## amorphous Al2O3 with 7.2 OH per nm², trimethylaluminium adsorbed on a full inhibitor layer of bis(dimethylamino)dimethylsilane (bound by SiMe2(NMe2)2 + H* → SiC4H12N* + C2H7N; 1.8 per nm²), less one molecule per cell,, 1.11 nm² cell, gas at 10 Pa
transition-state theory on ωB97M-V//r²SCAN+rVV10 results
remark: not checked against measurements; one patch of a glass that a learned potential made; the slab has a lower form; with estimated vibrations
log10 of the equilibrium fractional coverage by the intact molecule at 250 °C, ignoring reactions: 0.0

## the gas-phase reaction La(OEt)3 + H2O → La(OH)(OEt)2 + EtOH
CCSD(T)//PBE0-D3(BJ) results
remark: not checked against measurements; the saddle lies below the separated products; the reactants first form a complex; the barrier from the reactants' complex may be much higher
H_TS − ΣH(separated reactants) at 298 K, one step: -65.5 kJ/mol

## amorphous In2O3, O atom (bonded to 4 In; 2.58 Å from the defect) at an O vacancy holding two H (charge +2; as one H on metal and a hydroxyl; the missing O was bonded to 4 In; nearest metals In at 2.0 Å, In at 2.3 Å, In at 2.4 Å, In at 3.0 Å and In at 3.7 Å)
r2SCAN results
remark: such values missed their lab check; a learned potential made the glass
¹⁷O quadrupole coupling constant (C_Q): -2.19 MHz
η_Q: 0.52

## N(CH3)2/W(110)
RPBE//rev-vdW-DF2 results
remark: the same calculation in rev-vdW-DF2 missed its lab check
formation energy taking CH4(g), NH3(g) and H2(g) as reference states: 1.77 eV

## the C11b MoSi2(110) / 7 atomic planes of N-terminated rock-salt TaN(111) / C11b MoSi2(110) junction, listed from the bottom up, matched at 3:7:3 surface cells, strained by up to 3.3%, each crystal's close-packed rows turned from the last one's by 19° then 19°
r2SCAN results
remark: an idealized interface
interplanar spacing across the interface between the lower MoSi2 and the TaN: 1.93 Å
d_min(Si-N) between the bottom MoSi2 and the TaN: 1.83 Å
d_min(Si-Ta) between the bottom MoSi2 and the TaN: 2.90 Å
d_min(Mo-N) between the bottom MoSi2 and the TaN: 2.21 Å
d_min(Mo-Ta) between the bottom MoSi2 and the TaN: 2.88 Å

## gaseous Ru(CO)4(CNMe)⁺, doublet, cation of: tetracarbonyl(methyl isocyanide)ruthenium
ωB97X-D3(BJ) results
Hirshfeld charge q(Ru): 0.30 e
lowest Hirshfeld charge on any carbonyl ligand: 0.08 e
highest sum of the C and O Hirshfeld charges within one carbonyl ligand: 0.11 e
Hirshfeld charge on the methyl isocyanide ligand: 0.30 e
net Hirshfeld spin population at the Ru site: 0.65
lowest CO ligand spin population (Hirshfeld): 0.06

## alpha-gallium nitride, interstitial Mg, charge +2, no free-carrier scattering, 1e20 defects/cm³
r²SCAN + T-matrix and Boltzmann transport results
remark: this method missed its lab check on dopants that give free carriers; the defect's scattering is probably a little low
mean phonon-defect scattering rate τ⁻¹ at a frequency of 1 THz: 0.046 ns⁻¹
mean phonon-defect scattering rate τ⁻¹ at a frequency of 1.5 THz: 0.26 ns⁻¹
mean phonon-defect scattering rate τ⁻¹ at a frequency of 2 THz: 0.99 ns⁻¹
mean phonon-defect scattering rate τ⁻¹ at a frequency of 3 THz: 9.3 ns⁻¹
mean phonon-defect scattering rate τ⁻¹ at a frequency of 4 THz: 110 ns⁻¹
mean phonon-defect scattering rate τ⁻¹ at a frequency of 6 THz: 110 ns⁻¹

## zincite (zinc oxide), Zn-S pair (Zn_i–S_O), charge +2, atom: S with 5 Zn at 2.28 to 2.40 Å, part of the defect
PBEsol ΔSCF on r²SCAN geometries results
remark: such values missed their lab check, which had only other elements
S 2p core-level binding energy shift relative to substitutional S on the O site in charge state 0: 1.20 eV

## non-crystalline HfO2 with 6.7 surface OH groups per square nanometer, reaction [C6H6N]* + HfCp(NMe2)3 → NMe2* + [C6H6N]Hf(C5H5)(NMe2)2 (HfCp(NMe2)3 = (cyclopentadienyl)tris(dimethylamido)hafnium) at a full inhibitor layer of aniline (bound by aniline + OH* → C6H6N* + H2O; 4.2 per nm²), 1.19 nm² cell, gas at 10 Pa
transition-state theory on HSE06-D3(BJ)//r²SCAN+rVV10 results
remark: not checked against measurements; from a constrained structure, not a true saddle; one patch of a glass that a learned potential made; with estimated vibrations
decadic logarithm of the rate coefficient in s⁻¹ for reaction out of the adsorbed state at 250 °C: -27.3

## hexagonal vanadium nitride (P-6m2, No. 187), Cu diffusion via vacancies, on V's site, paired with a vacancy of V
r2SCAN results
remark: not checked against measurements; a structure wasn't relaxed in its final electronic state
binding energy of the solute–vacancy pair (positive values mean binding): 0.36 eV

## Ir(111), with a quarter layer of O in fcc hollows (2×2), surface O atom (bonded to Ir, and to C and Al of the adsorbate; 0.9 Å above the adsorbate-free surface's top heavy atom) beside reacted AlHMe2 (split into CH3Al (on Ir and O), H (on Ir) and CH3 (on O)), coverage 0.98 per nm²
r²SCAN on r²SCAN+rVV10 geometries results
remark: other products may be lower
Bader effective charge of oxygen in the ground state: -1.27 e
Bader charge on O in the core-hole state, including the charge of the hole: -0.79 e

## non-crystalline Ta2O5 with 4.7 surface OH groups per square nanometer, tricarbonyl(trimethylenemethane)ruthenium adsorbed on a full inhibitor layer of butanethiol (bound by BuSH + OH* → C4H9S* + H2O; 3.1 per nm²), 1.27 nm² cell
transition-state theory on HSE06-D3(BJ)//r²SCAN+rVV10 results
remark: not checked against measurements; one patch of a glass that a learned potential made; the slab has a lower form; with estimated vibrations
Arrhenius activation energy of molecular desorption at 250 °C: 0.57 eV
log10 of the rate constant for non-dissociative desorption in s⁻¹ at 150 °C: 10.8
log10 of the rate constant for non-dissociative desorption in s⁻¹ at 250 °C: 12.1
log10 of the rate constant for non-dissociative desorption in s⁻¹ at 350 °C: 13.0

## clean (111) surface of copper, RuO4 adsorbed on a full inhibitor layer of butylamine (bound by BuNH2 → C4H10N* + ½ H2; 6.1 per nm²), less one molecule per cell,, 1.48 nm² cell, gas at 10 Pa
transition-state theory on rev-vdW-DF2//r²SCAN+rVV10 results
remark: not checked against measurements; with estimated vibrations
log10 of the equilibrium fractional coverage by the intact molecule at 250 °C, ignoring reactions: 0.0

## amorphous In-Ga-Zn oxide (In:Ga:Zn = 4:1:1), In atom (bonded to 6 O; 2.97 Å from the defect) at interstitial H (charge -1; as a hydroxyl; nearest metals In at 2.5 Å, Zn at 2.6 Å, In at 2.7 Å, In at 2.7 Å and In at 3.0 Å)
r2SCAN results
remark: not checked against measurements; a learned potential made the glass; it may ionize in a larger cell; metals trap two of the electrons, and in HSE06 such forms are almost never as stable as charge +1; without the cell's charged background, about 0.2 eV higher per unit of positive charge; with the core hole its sign may differ
In 1s binding energy shift in the initial-state approximation, relative to the In mean in the pristine film: 0.04 eV
initial-state contribution to the In 1s binding energy shift, referenced to the same atom with no defect present: -0.01 eV

## Si(001)–HfO2 interface, Hf atom (bonded to 5 O at 1.99 to 2.25 Å; 2.0 Å from the defect's centre; 2.7 Å into the amorphous HfO2 from the interface) at an O vacancy (charge 0; 4.2 Å into the amorphous HfO2 from the interface) in a stack
HSE06 results
remark: one small model of the interface
ground-state intrinsic atomic orbital charge q_IAO of Hf: 1.32 e

## (2×2)-O/Ru(0001) (0.25 ML, hcp hollow), O atom (in O2; bonded to O, and to Ru of the surface) of reacted O3 (split into O (on Ru) and O2 (on Ru)), coverage 0.99 per nm²
r²SCAN on r²SCAN+rVV10 geometries results
remark: other products may be lower
Bader effective charge of oxygen in the ground state: -0.39 e
Bader charge on O in the core-hole state, including the charge of the hole: -0.31 e
increase in the adsorbate's Bader electron population with the core hole (an overestimate of the charge transfer): 0.83

## the reaction Rh(EtCp)(chd)(g) + 13 NH3(g) → Rh(s) + 13 HCN(g) + 43/2 H2(g), chd: 1,3-cyclohexadiene
optB88-vdW//rev-vdW-DF2 results
remark: this method missed its lab check, putting depositions too far uphill
electronic reaction energy ΔE_r: 26.54 eV
Gibbs reaction energy at 200 °C, all gases at 1 bar each: 8.33 eV
Gibbs reaction energy at 300 °C, all gases at 1 bar each: 5.57 eV
Gibbs reaction energy at 400 °C, all gases at 1 bar each: 2.76 eV

## gaseous CrOBr3, name: tribromooxochromium
PBE0-D3(BJ)//ωB97X-D3(BJ) results
remark: not checked against measurements
E(neutral) − E(anion) with both at the neutral equilibrium geometry: 3.94 eV
EA (adiabatic): 4.37 eV

## clean Si(001)-2×1, band of the umbrella of CH3 bonded to Si (one mode per cell) at the reacting site after the step SiH3CH3(g) → SiH2CH3* + H* (at neighbouring atoms of two dimers in one row (bare Si and bare Ge)), 2.4 nm² cell
r²SCAN+rVV10 results
remark: the product may have lower forms
harmonic normal-mode frequency: 1258 cm⁻¹
harmonic wavenumber ν̃ of the deuterated analogue (D instead of H): 987 cm⁻¹

## gaseous Cu(OAc), name: (acetato)copper
ωB97X-D3(BJ) results
center-to-ligand Cu-O separation: 2.071 Å
∠O–Cu–O: 64 deg

## substitutional Ag at a site 4.6 Å below the Nb(110) surface
RPBE on rescaled rev-vdW-DF2 geometries results
remark: the same calculation in rev-vdW-DF2 missed its lab check on pure metals
substitution energy of Ag for Nb relative to bulk Ag and bulk Nb: 0.57 eV

## substrate-free ZrO2 film 5 cation layers thick, cut parallel to the (111) plane of the monoclinic P21/c crystal, with 1 NH3 taken up on each face per 49 Å² cell
PBEsol on r²SCAN+rVV10 geometries results
remark: not checked against measurements; sensitive to the arrangement of H
magnitude of the vacuum-level step across the film: 0.00 eV

## gaseous Ru(N2)⁻, doublet, anion of: (dinitrogen)ruthenium
PBE0-D3(BJ)//ωB97X-D3(BJ) results
E_el(quartet) − E_el(doublet): 0.23 eV

## AlI2* on Al-terminated RuAl(100)
rev-vdW-DF2 results
remark: this method missed its lab check
E_f [reference phases: Al(s), HI(g), H2(g)]: -3.31 eV

## an O vacancy with added Cl near the interface of amorphous SiO2 on amorphous InGaZnO4, 3.3 Å into the amorphous InGaZnO4 from interface 1
HSE06 results
remark: one site in one model; includes a wider rearrangement of the stack; a lower structure may be missing; not checked against measurements
reaction energy of passivation with Cl2 as the atomic reservoir, E_F at midgap of amorphous InGaZnO4 (negative if exothermic): 0.64 eV
E_reaction (passivation by HCl, −1/2 H2) at E_F = E_midgap of a-InGaZnO4, negative for exothermic: 1.62 eV

## α-cristobalite SiO2(101) with 4.9 single silanols per nm², Hf atom (in C4H15HfN2O3Si; bonded to 3 O and N, and to 2 O of the surface) of the adsorbed product of the step Hf-O-H* + SiH(NMe2)3 → Hf-O-SiH(NMe2)2* + HNMe2 (earlier: HfCl4 binds at O-H and loses Cl as HCl, then H2O replaces the grafted group's Cl with OH, releasing HCl (three times)), coverage 0.61 per nm²
HSE06 ΔSCF on r²SCAN+rVV10 geometries results
remark: not checked against measurements; the product may have lower forms; less sure for a transition metal in a compound
Hf 4f7/2 BE shift from Hf with 4 bonded Cl neighbors in HfCl4 vapor: -1.70 eV

## orthorhombic HfRhGe (Pnma, No. 62), r2SCAN structure, axes b < a < c
LAK results
average Fermi velocity: 3.11 ×10⁵ m/s

## single In atom on suspended h-BN monolayer with a tetravacancy centred on one N whose 6 edge atoms are substituted by O
r²SCAN+rVV10 results
remark: not checked against measurements
permeation barrier across the sheet, referenced to the landing site: 0.85 eV

## non-crystalline In–Ga–Zn oxide with [In]:[Ga]:[Zn] = 2:1:1, O atom (bonded to 3 In and 1 Ga; 3.04 Å from the defect) at an O vacancy holding one H (charge +1; as H on metal; the missing O was bonded to 1 In, 1 Ga and 2 Zn; nearest metals In at 1.9 Å, Zn at 2.0 Å, Zn at 2.1 Å, Ga at 2.2 Å and Ga at 3.6 Å)
r2SCAN results
remark: not checked against measurements; a learned potential made the glass; without the cell's charged background, about 0.2 eV higher per unit of positive charge; with the core hole its sign may differ
O 1s binding energy shift in the initial-state approximation, relative to the O mean in the pristine film: 0.10 eV
initial-state contribution to the O 1s binding energy shift, referenced to the same atom with no defect present: -0.12 eV

## InGaZnO4 (amorphous), Zn atom (neighbours O at 1.89, 1.95 and 2.04 Å; H at 1.74 Å; nearest metal Ga at 3.02 Å; 1.74 Å from the defect) at an O vacancy holding one H (charge -1; as H on metal; the missing O was bonded to 1 In and 2 Zn; nearest metals Zn at 1.9 Å, In at 2.2 Å, Zn at 2.4 Å, Ga at 3.0 Å and Zn at 3.5 Å)
LAK ΔSCF on r²SCAN geometries results
remark: not checked against measurements; a learned potential made the glass; metals trap two of the electrons, and in HSE06 such forms are almost never as stable as charge +1; without the cell's charged background, about 0.2 eV higher per unit of positive charge
Zn 2p core-level binding energy shift relative to the Zn average in the defect-free film: 0.21 eV

## Pt2Si (I4/mmm), (213) surface, outer planes as cut: Si/Pt/Pt/Si at depths of 0.0/0.3/1.0/1.3 Å, axes: 4.0 × 4.0 × 6.0 Å
optB88-vdW//rev-vdW-DF2 results
remark: not checked against measurements
work function φ: 5.24 eV
observed: Pt2Si (I4/mmm): work function 5.6 eV

## pristine (0001) facet of Co, ordered monolayer of the sulfonic acid C8H18O3S (R-SO3H → RSO3* + ½ H2, R = octyl), 3.81 molecules per nm², 1 per cell
optB88-vdW on rev-vdW-DF2 geometries results
remark: not checked against measurements; uncertain by about 0.2 μB
adsorbate-induced shift in the spin moment of the FM slab: 0.0 μB per molecule